When an O atom (bonded to 3 In and 1 Ga; 3.44 Å from the defect) at interstitial H (charge -1; as a hydroxyl; nearest metals Ga at 2.5 Å, In at 2.6 Å, Zn at 2.8 Å, Zn at 2.9 Å and In at 3.1 Å) in amorphous InGaZnO4 is calculated with DFT-r2SCAN (remark: not checked against measurements; a learned potential made the glass; it may ionize in a larger cell; metals trap two of the electrons, and in HSE06 such forms are almost never as stable as charge +1; without the cell's charged background, about 0.2 eV higher per unit of positive charge; with the core hole its sign may differ), the O 1s binding energy shift without final-state effects, relative to the O average in the defect-free film is -0.04 eV and the initial-state chemical shift of the O 1s XPS binding energy from the same atom's defect-free value is -0.06 eV.